First-principles data

baddeleyite-type hafnium oxide, Nb_Hf–V_O complex, on the O site with 3 Hf neighbours at a mean 2.08 Å, net spin 1 μB at charge +2 and 0 μB at charge +1 by r2SCAN meta-GGA (remark: the host also self-traps holes; such barriers missed their lab check, and real ones can be far lower) => Eb,p (classical, CC diagram, q = +1 before capture) 0.92 eV, activation barrier for capture of a hole at charge +1, Marcus model 0.94 eV